DFT results

- MgO, Ni_{i}, neutral defects at 1e20 cm⁻³: r2SCAN + T-matrix and Boltzmann transport (remark: this method missed its lab check; rough, as an atom is too loosely held to be harmonic) lattice contribution to the thermal conductivity at 200 K 39.2 W/m-K, lattice contribution to the thermal conductivity at 400 K 25.6 W/m-K, lattice contribution to the thermal conductivity at 600 K 18.1 W/m-K
- monoclinic ZrO2, N_{O}-V_{O} associate, charge 0, spin 1/2, on the O site with 4 Zr at a mean 2.21 Å and the O site with 3 Zr at a mean 2.09 Å, about C1 symmetry, nucleus: Zr with 7 O at 2.06 to 2.28 Å, 3.39 Å from the atom with the most spin: PBEsol on HSE06 geometries net spin within the atom's Voronoi cell 0.008 electrons